First-principles data

compound; symmetry; functional; result
orthorhombic V₂CaSrO₆; Pmc2₁, no. 26; r2SCAN+U; cell volume per atom 11.2 Å^3/atom
orthorhombic Ga₄PdRuSc₂; Amm2, no. 38; r2SCAN; "C_abs/V of a small sphere in water (400–700 nm) 16 μm²/μm³; C_abs/V of a small sphere in water (700–1350 nm) 6.2 μm²/μm³"
Ba2CdThS5; Cmc21; r2SCAN+rVV10; "band center ε_5f − E_VBM of occupied Th states -1.17 eV; S 3p PDOS per atom integrated over occupied states 5.0; band center ε_3p − E_VBM of occupied S states -1.46 eV"
tetragonal CdAg₂GeS₄; I4̄2m, no. 121; r2SCAN; "DOS effective mass m_d* of the conduction band 0.17 m₀; effective density of states for electrons at room temperature 1.7e+18 cm⁻³; energy distance from the lowest conduction band to the next 2.02 eV; hole effective mass m_h* 1.0 m₀; density-of-states mass m_d* for holes 2.1 m₀; effective DOS N_v (T = 300 K) 7.4e+19 cm⁻³"